Calculated properties

perovskite CaTiO3 with 1 La for Ca and 1 Na for Ca in 8 formula units (lowest arrangement found, stress-free, space group Pm, pseudocubic axes a ≤ b ≤ c) was studied in PBEsol on r2SCAN+rVV10 geometries (remark: not checked against measurements), where its average Born effective charge of La along the a axis equals 4.01 e, its avg. La Born effective charge (BEC, bb component) equals 3.80 e, its average Born effective charge of La along the c axis equals 4.32 e, its average Born effective charge of Ti along the a axis equals 6.95 e, its avg. Ti Born effective charge (BEC, bb component) equals 6.73 e and its average Born effective charge of Ti along the c axis equals 6.67 e.